Task: estimate the RPBE ΔSCF on r2SCAN+rVV10 geometries result for a Si atom (in H3NSi3; bonded to H, N and Si, and to 3 Ta of the surface; one of 2 alike) of reacted trisilylamine (split into H3NSi3 (on Ta) and 6 × H (on Ta)) on uncovered (110) face of tantalum (surface coverage 0.81 nm⁻²) (remark: not checked against measurements; other products may be lower).
Answer: Si 2p3/2 CLS (reference: Si bonded to 3 H and N in SiH₃(NSi₂H₆) gas, WF of the adsorbate-free surface added) -2.67 eV

Task: estimate the r2SCAN-D4//ωB97X-D3(BJ) result for the post-reaction complex for the gas-phase ligand metathesis TiI₄ + In(CH₃)₃ → Ti(CH₃)I₃ + In(CH₃)₂I (spin multiplicity 1) (remark: not checked against measurements).
Answer: enthalpy relative to the separated reactants at 298 K -53.1 kJ mol⁻¹

Task: estimate the DFT-HSE06 result for Sn_P in GaP (gallium phosphide) (charge +1, spin 1, about C3v symmetry, nucleus: P with 4 Ga at 2.32 to 2.37 Å, 3.99 Å from the atom with the most spin, mean of 3 alike) (remark: the ground state is unsure).
Answer: spin density integrated over the atom's Voronoi cell 0.023 electrons, PAW-sphere p spin population of the atom 0.013 electrons and integrated d spin density inside the atomic PAW sphere 0.001 electrons

Q: What does transition-state theory on PBE0-D3(BJ) on r2SCAN+rVV10 geometries give for one Ne atom in non-crystalline Sc₂O₃ (remark: not checked against measurements; a learned potential made the glass; uncertain by an order of magnitude or more; a real film may be far more permeable; in some cells one of the path's saddles is unconfirmed, so the barrier may be too low, or a lower path may be missing, or the gas only turns or shifts at the saddle)?
A: The 5-cell median of log₁₀ permeability at 25 °C in the dilute limit, with permeability in mol·m/(m²·s·Pa) is -60.0, the 5-cell median of log₁₀ permeability at 200 °C in the dilute limit, with permeability in mol·m/(m²·s·Pa) is -43.0 and the 5-cell median of log₁₀ permeability at 400 °C in the dilute limit, with permeability in mol·m/(m²·s·Pa) is -34.3.